Q: What does LAK give for a molybdenum atom occupying a rhenium lattice site (MoRe) in hexagonal ReB2 (doped with 25% molybdenum)?
A: The DOS near EF (about ±0.4 eV) is 0.255 states/eV per atom.

Q: What does DFT-LDA give for a carbon atom occupying a nitrogen lattice site (CN) (site 4 of 4) in Hf5Zr2N7 (R-3m) (doped with 14.3% carbon)?
A: The DOS near EF (about ±0.4 eV) is 0.291 states/eV per atom.

Q: What does DFT (PBEsol) give for a silver atom occupying a manganese lattice site (AgMn) in MnB2 (P6/mmm) (1 of 8 replaced)?
A: The DOS near EF (about ±0.4 eV) is 0.365 states/eV per atom, the spin polarization ratio near the Fermi energy is 21.64 %, the total spin magnetic moment of the cell is 3.089 μ_B and the highest spin moment of any atom is 2.274 μ_B.

Q: What does DFT (PBE) give for Ta3Nb3C5N (Pm) (remark: doubtful: the cells may differ in a second way, such as a distortion that only some of them made, so their differences needn't come from the stated change)?
A: The DOS near EF (about ±0.4 eV) is 0.405 states/eV per atom and the E_mix (ref. TaNbN2 and TaNbC2, both Pm) is -15.31 meV atom⁻¹.

Task: estimate the DFT (PBE) result for a gallium atom occupying a silicon lattice site (Ga_Si) (next to 1 Ge, 4 Si, 3 V and 2 W) in VW3Ge2Si6 (C2/m) (1 of 18 replaced).
Answer: DOS near EF (about ±0.4 eV) 0.276 states/eV per atom

Q: What does DFT-LDA give for MgMn6Sn5Ge (P6mm)?
A: The DOS near EF (about ±0.4 eV) is 0.739 states/eV per atom, the spin polarization ratio near the Fermi energy is -22.92 % and the highest spin moment of any atom is 2.487 μ_B.

Q: What does DFT-LDA give for iron on a lattice site (FeCo) (site 2 of 2) in dhcp Co (doped with 25% iron)?
A: The DOS near EF (about ±0.4 eV) is 1.334 states/eV per atom, the spin polarization ratio near the Fermi energy is -6.66 %, the total spin magnetic moment of the cell is 6.11 μ_B and the highest spin moment of any atom is 1.632 μ_B.

Q: What does DFT (r2SCAN) give for a cadmium atom occupying an indium lattice site (CdIn) in InGaBi2 (R-3m) (1 of 7 replaced)?
A: The DOS near EF (about ±0.4 eV) is 0.538 states/eV per atom.

Q: What does r²SCAN+D3(BJ)-ATM give for PtPdSi2 (P21/m) (under -3% of biaxial strain in the (010) plane (on the ordered crystal's own axes))?
A: The DOS near EF (about ±0.4 eV) is 0.210 states/eV per atom.

Task: estimate the DFT (PBEsol) result for Ta substituting for Nb in NbSiC2 (P63mc) (1 in 8).
Answer: DOS near EF (about ±0.4 eV) 0.376 states/eV per atom

Task: estimate the DFT (r2SCAN) result for a neutral silicon interstitial (Si_i) in Si4C3Ge (P-43m) (supercell of 64 atoms).
Answer: DOS near EF (about ±0.4 eV) 0.050 states/eV per atom

Q: What does MS2 give for a neutral lanthanum-on-yttrium antisite defect (LaY) (next to 12 Al, 2 La and 2 Y) in LaY3Al8 (P-4m2) (supercell of 24 atoms)?
A: The DOS near EF (about ±0.4 eV) is 0.491 states/eV per atom.

Task: estimate the optB88-vdW result for a cesium atom occupying a potassium lattice site (CsK) in KCu4Se3 (P4/mmm) (1 of 4 replaced).
Answer: DOS near EF (about ±0.4 eV) 0.492 states/eV per atom

Task: estimate the DFT (PBE) result for TiCoGe (P31m).
Answer: DOS near EF (about ±0.4 eV) 0.764 states/eV per atom, spin polarization ratio near the Fermi energy 4.83 % and highest spin moment of any atom 0.222 μ_B

Task: estimate the rev-vdW-DF2 result for NbMoS3Se (P3m1).
Answer: DOS near EF (about ±0.4 eV) 0.382 states/eV per atom

Task: estimate the DFT (r2SCAN) result for a neutral hydrogen interstitial defect (H_i) in CsCl-type LiHg (supercell of 32 atoms).
Answer: DOS near EF (about ±0.4 eV) 0.287 states/eV per atom

Task: estimate the DFT (r2SCAN) result for Zr3NbN4 (I4/mmm).
Answer: DOS near EF (about ±0.4 eV) 0.393 states/eV per atom

Task: estimate the r²SCAN+rVV10 result for MoAl5 (R-3c).
Answer: DOS near EF (about ±0.4 eV) 0.229 states/eV per atom

Q: What does DFT (PBEsol) give for a neutral Nb vacancy in NbWC2 (P-6m2) (32-atom cell)?
A: The DOS near EF (about ±0.4 eV) is 0.229 states/eV per atom.

Task: estimate the rev-vdW-DF2 result for TaTi3C4 (C2/m).
Answer: DOS near EF (about ±0.4 eV) 0.230 states/eV per atom

Task: estimate the DFT-LDA result for Sb substituting for S (next to 3 Nb) in NbSnS4 (P-3m1) (6.25% Sb).
Answer: DOS near EF (about ±0.4 eV) 0.318 states/eV per atom

Q: What does r²SCAN+D3(BJ)-ATM give for an arsenic atom occupying a carbon lattice site (AsC) (site 1 of 6) in TaSiC2 (P3m1) (1 of 24 replaced)?
A: The DOS near EF (about ±0.4 eV) is 0.142 states/eV per atom.

Task: estimate the DFT (r2SCAN) result for a neutral Si-on-Pt antisite in orthorhombic PtSi (Pnma) (32-atom cell).
Answer: DOS near EF (about ±0.4 eV) 0.266 states/eV per atom

Q: What does DFT (r2SCAN) give for a neutral carbon-on-silicon antisite defect (CSi) (site 1 of 2) in NbSi2C3 (P3m1) (supercell of 24 atoms)?
A: The DOS near EF (about ±0.4 eV) is 0.253 states/eV per atom.

Q: What does DFT (r2SCAN) give for GdO (F-43m)?
A: The DOS near EF (about ±0.4 eV) is 0.288 states/eV per atom, the spin polarization ratio near the Fermi energy is 69.54 % and the highest spin moment of any atom is 7.008 μ_B.

Task: estimate the AM05 result for NbWS3Se (P3m1).
Answer: DOS near EF (about ±0.4 eV) 0.376 states/eV per atom

Q: What does DFT (r2SCAN) give for a neutral B interstitial in W3Mo2N5 (Cm) (30-atom cell)?
A: The DOS near EF (about ±0.4 eV) is 0.388 states/eV per atom.

Task: estimate the DFT (PBEsol) result for pentlandite-type FeCo8S8.
Answer: DOS near EF (about ±0.4 eV) 0.440 states/eV per atom

Task: estimate the DFT (PBEsol) result for a cadmium atom occupying a thallium lattice site (CdTl) in NaTlIn2C2 (P-6m2) (1 of 4 replaced).
Answer: DOS near EF (about ±0.4 eV) 0.289 states/eV per atom

Q: What does r²SCAN+SOC give for Sb substituting for W (site 2 of 2) in WN (P63/mmc) (1 in 16)?
A: The DOS near EF (about ±0.4 eV) is 0.329 states/eV per atom.

Task: estimate the DFT (PBE) result for a chlorine atom occupying an oxygen lattice site (ClO) in rutile RhO2 (1 of 16 replaced).
Answer: DOS near EF (about ±0.4 eV) 0.621 states/eV per atom

Q: What does DFT (PBE) give for the neutral molybdenum vacancy (VMo) (site 1 of 2) in MoN (P6_3/mmc) (supercell of 32 atoms)?
A: The DOS near EF (about ±0.4 eV) is 0.408 states/eV per atom.